Simulation summary

At the r2SCAN+rVV10 level, layered hexagonal (held flat) AlN with Mg on 12.5% of the cation sites and Zr on 12.5% of the cation sites, with the dopants filling adjacent basal planes in turn (no external stress, supercell composition Al₃₆Mg₆Zr₆N₄₈) shows a Bader charge of Mg (average) of 1.71 e, a Bader charge of Al (average) of 2.51 e, a Bader charge of Zr (average) of 2.31 e and a Bader charge of N (average) of -2.39 e.